Computed values

crystal	symmetry	case	functional	migration barrier Em [eV]
cubic ordered Ga₀.₈₇₅Al₀.₁₂₅As	F-43m	Alᵢ diffusion, ion charge: 3, path: the easiest	HSE06 on a learned potential's paths	0.99